Computed values

Crystal; System; Functional; Remark; Result
gas-phase reaction BH3 + H2S → BH2(SH) + H2; -; PBE0-D3(BJ); "not checked against measurements; the barrier from the reactants' complex may be much higher"; "apparent enthalpy barrier of the single step at 298 K, relative to infinitely separated reactants -14.4 kJ mol⁻¹; ΔS_act at 298 K, 1 bar (one step, reactants at infinite separation) -132 J/(mol K)"
gas-phase reaction CH3C(O)OH + SiH(NH2)3 → H2 + Si(NH2)3(OC(O)(CH3)); "second reactant: a molecular model of a hydride on nitride; surface modeled: silicon nitride"; PW6B95-D3(BJ)//ωB97X-D3(BJ); not checked against measurements; enthalpy of activation at 298 K (singlet pathway, from separated reactants) 68.6 kJ mol⁻¹
gas-phase reaction HfCl4 + CH3OH → Hf(CH3O)Cl3 + HCl; -; r2SCAN-D4//ωB97X-D3(BJ); "the same calculation in ωB97M-V missed its lab check on activation energies; the saddle lies below the separated products"; enthalpy of activation at 298 K (singlet pathway, from separated reactants) -11.0 kJ mol⁻¹
ligand-exchange pathway from AlF3 + SiCl4 to AlClF2 + SiCl3F in the gas phase; -; PBE0-D3(BJ)//ωB97X-D3(BJ); not checked against measurements; enthalpy of activation at 298 K (singlet pathway, from separated reactants) 4.1 kJ mol⁻¹
gas-phase abstraction Ir(EtCp)(chd) + CH3 → Ir(cyclo[C(CHCH3)CHCHCHCH])(chd) + CH4; chd: 1,3-cyclohexadiene; PW6B95-D3(BJ)//ωB97X-D3(BJ); the same calculation in ωB97M-V missed its lab check on activation energies; activation enthalpy at 298 K relative to the separated reactants on the doublet surface 27.3 kJ mol⁻¹
gas-phase reaction GeCl3(StBu) → GeCl3(SH) + Me2C=CH2; -; PBE0-D3(BJ); not checked against measurements; "one-step enthalpy of the transition state relative to the reactants at 298 K 169.7 kJ mol⁻¹; single-step entropy of the transition state relative to the reactants at 298 K and 1 bar 21 J/(mol K)"
the gas-phase reaction AlH(CH3)2 → AlH(CH2) + CH4; -; CCSD(T)//PBE0-D3(BJ); the same calculation in ωB97M-V missed its lab check on main-group barriers; Eyring activation enthalpy at 298 K (single step) 321.4 kJ mol⁻¹
gas-phase reaction Al(CH3)2Cp → Al(CH3) + cyclo[CH(CH3)CHCHCHCH]; -; CCSD(T)//PBE0-D3(BJ); the same calculation in ωB97M-V missed its lab check on main-group barriers; Eyring activation enthalpy at 298 K (single step) 309.8 kJ mol⁻¹
the gas-phase reaction Sb(SiMe3)3 + H2O → Sb(SiMe3)2(OH) + SiHMe3; -; CCSD(T)//PBE0-D3(BJ); "not checked against measurements; the barrier from the reactants' complex may be much higher"; apparent enthalpy barrier of the single step at 298 K, relative to infinitely separated reactants 235.1 kJ mol⁻¹
the gas-phase reaction Ge(NHMe)4 → GeH(NHMe)3 + HN=CH2; -; ωB97M-V//PBE0-D3(BJ); not checked against measurements; "one-step enthalpy of the transition state relative to the reactants at 298 K 308.0 kJ mol⁻¹; Δ‡G (one step, 298 K, 1 bar) 311 kJ mol⁻¹; Δ‡G (one step, 500 K, 1 bar) 313 kJ mol⁻¹; Δ‡G (one step, 700 K, 1 bar) 315 kJ mol⁻¹"
gas-phase reaction NbF5 + HCl → NbClF4 + HF; -; PBE0-D3(BJ)//ωB97X-D3(BJ); "the same calculation in ωB97M-V missed its lab check on activation energies; the saddle lies below the separated products"; enthalpy of activation at 298 K (singlet pathway, from separated reactants) 21.7 kJ mol⁻¹
gas-phase reaction Hf(OiPr)4 + H2O → Hf(OH)(OiPr)3 + iPrOH; -; r2SCAN-D4//PBE0-D3(BJ); "not checked against measurements; the saddle lies below the separated products; the reactants first form a complex; the barrier from the reactants' complex may be much higher"; apparent enthalpy barrier of the single step at 298 K, relative to infinitely separated reactants -22.7 kJ mol⁻¹
gas-phase addition pathway from MoO2I2 + N2H4 to MoO(NH2NH)(OH)I2; -; CCSD(T)//ωB97X-D3(BJ); "not checked against measurements; its basis overbinds saddles with such heavy atoms, so the barrier is probably too low"; enthalpy of activation at 298 K (singlet pathway, from separated reactants) 56.0 kJ mol⁻¹
gas-phase reaction Sc(nPr)3 → ScH(nPr)2 + propene; -; ωB97M(2)//PBE0-D3(BJ); "not checked against measurements; the saddle lies below the separated products"; one-step enthalpy of the transition state relative to the reactants at 298 K 77.4 kJ mol⁻¹
ligand-exchange pathway from Ta(CH3)3Cl2 + SiH2Cl2 to Ta(CH3)2Cl3 + SiH2ClCH3 in the gas phase; -; r2SCAN-D4//ωB97X-D3(BJ); not checked against measurements; enthalpy of activation at 298 K (singlet pathway, from separated reactants) 138.1 kJ mol⁻¹
the gas-phase oxidative addition Ir(acac)(CO)2 + NH3 → IrH(acac)(NH2)(CO)2; acac: acetylacetonate; PBE0-D3(BJ)//ωB97X-D3(BJ); the same calculation in ωB97M-V missed its lab check on activation energies; enthalpy of activation at 298 K (singlet pathway, from separated reactants) 156.5 kJ mol⁻¹